Calculated properties

HSE06 ΔSCF on r²SCAN+rVV10 geometries predicts that a surface Ti atom (bonded to 5 O, and to F of the adsorbate; 0.8 Å below the adsorbate-free surface's top heavy atom) beside reacted SiF4 (split into F3Si (on O and Ti) and F (on Ti)) on clean anatase TiO2(101) surface (surface coverage 0.86 nm⁻²) (remark: its lab check passed, but had no case like this; other products may be lower; less sure for a transition metal in a compound) has a XPS chemical shift of Ti 2p3/2 from the substrate component of -0.13 eV.